Formula & Space group & System & Theory & Remark & Result \\
\hline
InAlAsSb & Pmmn & neutral In-on-As antisite, calculated in a cell of 32 atoms & MS-PBEl & - & density of states within about 0.4 eV of the Fermi level 0.371 states/eV per atom \\
Ag5Se & P-62m & - & LDA & - & density of states within about 0.4 eV of the Fermi level 0.206 states/eV per atom \\
LaFe2Ga9 & P6/mmm & - & vdW-DF-C09 & - & density of states within about 0.4 eV of the Fermi level 0.474 states/eV per atom \\
Ti2CuSn & P4/mmm & neutral Sn-on-Ti antisite, calculated in a cell of 32 atoms & PBEsol & - & density of states within about 0.4 eV of the Fermi level 0.900 states/eV per atom \\
Ti5MnIr6 & P2/m & Hf-on-Ti substitution (next to 8 Ir and 4 Ti), 1 out of 10 & PBEsol & not the ground state & density of states within about 0.4 eV of the Fermi level 0.766 states/eV per atom; spin polarisation near the Fermi level -7.46 %; net spin moment of the cell 6.614 μB; largest spin moment on one atom 3.238 μB \\
TiAl3 (titanium trialuminide) & I4/mmm & Cd-on-Ti substitution (site 2 of 2), 25% Cd-doped & HSE06 & - & density of states within about 0.4 eV of the Fermi level 0.363 states/eV per atom \\
VPdNi6 & P4/mmm & neutral Pd-site vacancy, calculated in a cell of 32 atoms & LDA & - & density of states within about 0.4 eV of the Fermi level 1.354 states/eV per atom; spin polarisation near the Fermi level -8.98 %; net spin moment of the cell 2.392 μB; largest spin moment on one atom 0.188 μB \\
La4PtSeTeS & Imma & - & HSE06 & - & density of states within about 0.4 eV of the Fermi level 0.536 states/eV per atom \\
Zr2MoN3 & C2/m & neutral Zr vacancy (site 1 of 2), 36-atom cell & PBEsol & - & density of states within about 0.4 eV of the Fermi level 0.342 states/eV per atom \\
Hf6PtIn2 & P-62m & neutral In-site vacancy, calculated in a cell of 27 atoms & r2SCAN+D3(BJ) & - & density of states within about 0.4 eV of the Fermi level 0.836 states/eV per atom \\
Ca2Pt3PdZn4 & P-4m2 & Li-on-Zn substitution (site 2 of 3), 1 out of 16 & PBEsol & - & density of states within about 0.4 eV of the Fermi level 0.316 states/eV per atom \\
Ti4Nb2CN5 & C2/m & O-on-N substitution (site 3 of 3), 1 out of 15 & HSE06 & - & density of states within about 0.4 eV of the Fermi level 0.302 states/eV per atom \\